Within ωB97M-V//r2SCAN+rVV10, the reaction Ga* + 3 HCl(g) + 2 CH3CN(g) → Ga vacancy holding 3 H + GaCl3(CH3CN)2(g) at a top Ga atom (originally bonded to 3 O) on adsorbate-free β-Ga2O3(010) (1.37 nm² surface cell) (remark: not checked against measurements; the surface is metastable, as it has a lower form) is found to have an overall reaction energy per atom removed of -5.03 eV.

The reaction Mg* + 2 HCl(g) + CH3CN(g) → Mg vacancy holding 2 H + MgCl2(CH3CN)(g) at a top Mg atom (originally bonded to 5 O) on bare MgO(100) surface (1.41 nm² surface cell) was studied in rev-vdW-DF2//r2SCAN+rVV10 (remark: not checked against measurements), where its overall reaction energy per atom removed equals 0.01 eV.